formula, space group, system, theory, result
Na3NbO4, C2/m, (130) surface, r2SCAN+rVV10, surface energy σ 1.02 J m-2
hexagonal Ti₄ZnN₃, "P6₃/mcm, No. 193", -, r2SCAN, V/N 11.2 Å3/atom
Ca2LaIr, Pnma, (010) surface, r2SCAN+rVV10, surface energy σ 0.69 J m-2
tetragonal MnYSi, "P4/nmm, No. 129", NSP calculation, r2SCAN+rVV10, density 5.37 g/cm3; cohesive energy per atom 4.56 eV/atom; total density of states (TDOS) at EF 1.134 per eV per atom